When In2Ga4AsP5 in Cm is calculated with r²SCAN, the orientationally averaged effective hole mass (harmonic average) is 0.199 m_0 and the enthalpy of mixing ΔH$_{mix}$ from the Cm end members InGa$_2$P$_3$ and InGa$_2$As$_3$ is 4.382 meV per atom.
We ran LDA on neutral tellurium on the platinum site in PtPdTe$_4$ in P2$_1$/c (supercell size: 24 atoms, reference: pure elements) (remark: doubtful: it includes the strain energy of another functional's geometry) and found that its ΔE$_f$ is 2.16 eV.
We ran HSE06@PBE on a (010)-oriented M'-yttrium tantalate surface in P2/c (5.4-Å-thick slab) and found that its E$_{vac}$ − E$_{VBM}$ is 8.90 eV.
We ran SCAN on an atomically thin sheet of antimony oxysulfide in C2/m (1L nanosheet) and found that its conduction band minimum below the vacuum level is 3.38 eV.